Simulation summary

hexagonal NaMo3S3 (sodium molybdenum sulfide) in P63/m, substitutional silver on the sodium site, sublattice concentration 1/4 / DFT (LDA) (remark: doubtful: it includes the strain energy of another functional's geometry) / substitution energy: 2.68 eV
orthorhombic Mg2SnSe3 (magnesium tin selenide) in Immm, substitutional bismuth on the tin site, sublattice concentration 1/5 / MACE-MPA-0 (machine-learned potential) / substitution energy: 0.55 eV
CLYC (Cs2LiYCl6), substitutional thallium on the cesium site, sublattice concentration 1/8 / DFT (LDA) / substitution energy: 2.89 eV
InGa2N3 in P63mc, Sn substituting for Ga (site 2 of 2), 1 in 12 / optB88-vdW (remark: doubtful: it includes the strain energy of another functional's geometry) / substitution energy: 2.06 eV
tetragonal CaCu2SnSe4 (calcium copper tin selenide) in I-4, substitutional cobalt on the copper site (site 1 of 2), sublattice concentration 1/8 / PW91 (remark: doubtful: it includes the strain energy of another functional's geometry) / substitution energy: 0.72 eV
orthorhombic Ga3BP3Sb in Pmm2, substitutional silicon on the phosphorus site (site 3 of 3), sublattice concentration 1/12 / PET-OMat-S (machine-learned potential) / substitution energy: 0.52 eV
orthorhombic RuB2, substitutional gold on the ruthenium site, sublattice concentration 1/8 / DFT-PBEsol / substitution energy: 4.29 eV
triclinic Ba4Se3S5 in P1, substitutional chlorine on the sulfur site (site 4 of 5), sublattice concentration 1/15 / PET-OMAD-S+D3(BJ) (machine-learned potential) / substitution energy: -0.81 eV